With PBEsol, we obtain for orthorhombic Y2Mn3FeGe4 [C222] a density of states within about 0.4 eV of the Fermi energy of 0.618 states/eV per atom, a spin polarization near E_F of -17.43 %, a largest single-site spin moment (m_max) of 2.100 Bohr magnetons and an energy relative to the composition-weighted average of YMn2Ge2 and YFe2Ge2 in their I4/mmm forms of -4.014 meV atom⁻¹.
Calculations on monoclinic Sr2Pb4TeSe5 [C2/m] with PBEsol yield a directional harmonic mean hole mass ⟨1/m_h*⟩⁻¹ of 0.254 m₀ and an energy relative to the composition-weighted average of SrPb2Te3 and SrPb2Se3 in their P-3m1 forms of -2.975 meV atom⁻¹.
With r2SCAN, we obtain for the point defect Sn(Mo) in hexagonal molybdenum(IV) telluride (substitution level 1/8) (remark: doubtful: the moment doesn't fit the electron count, so bands are partly filled on this k-mesh) a calculated highest occupied to lowest unoccupied eigenvalue gap of 0.000 eV.
With BEEF-vdW, we obtain for TaNb3Mo [P-1] a density of states within about 0.4 eV of the Fermi energy of 1.123 states/eV per atom.